Computed values

1. NbAs (I41md), free-standing 1.18 nm thick (001) film, 8 atomic layers, unlike faces with the top one Nb-terminated, with 8.3 O atoms/nm² adsorbed in an ordered layer on the top face, 300 K, current along the more conductive in-plane <100> axis: RPBE on rescaled r2SCAN geometries (remark: not checked against measurements) ballistic conductance per width 4.90 G₀/nm, ballistic conductance per cross-sectional area 0.320 ×10¹⁵ S/m², ratio to the bulk's ballistic conductance per area 5.98, ratio to the bulk's conductivity (at the same constant relaxation time) 5.60, ratio to the clean film's ballistic conductance (along the same crystal direction) 1.16
2. cubic CoSi2 (Fm-3m, cubic), free-standing (111) slab, 3.07 nm thick,, 30 atomic layers thick, terminated on each side by Si 0.77 Å above the next Co plane before relaxation, ordered top-side N adsorption at 8.2×10¹⁴ atoms/cm², [10-1] transport at 300 K: r2SCAN (remark: not checked against measurements; the adsorbed layer is unstable against desorbing as molecules) ballistic conductance per width 27.7 G₀/nm, ballistic conductance per cross-sectional area 0.700 ×10¹⁵ S/m², ratio to the bulk's ballistic conductance per area 0.876, ratio to the bulk's conductivity (at the same constant relaxation time) 0.680, ratio to the clean film's ballistic conductance (along the same crystal direction) 0.924
3. tetragonal Al3Ti (I4/mmm, tetragonal), free-standing (112) slab, 0.69 nm thick,, D022 structure, 3 atomic layers, 300 K, current along [1-10]: PBEsol on rescaled r2SCAN geometries (remark: not checked against measurements; functionals differ widely on its moments) ballistic conductance per width 4.85 G₀/nm, ballistic conductance per cross-sectional area 0.549 ×10¹⁵ S/m², ratio to the bulk's ballistic conductance per area 1.12, ratio to the bulk's conductivity (at the same constant relaxation time) 0.533
4. cubic Cu (Fm-3m, cubic), free-standing (110) slab, 1.77 nm thick,, 14 ML, T = 300 K, I ∥ [001]: PBEsol on rescaled r2SCAN geometries (remark: not checked against measurements) ballistic conductance per width (Fermi level shifted by -0.2 eV) 21.5 G₀/nm, ballistic conductance per width (Fermi level shifted by -0.1 eV) 21.7 G₀/nm, ballistic conductance per width (Fermi level shifted by +0.1 eV) 22.8 G₀/nm, ballistic conductance per width (Fermi level shifted by +0.2 eV) 22.9 G₀/nm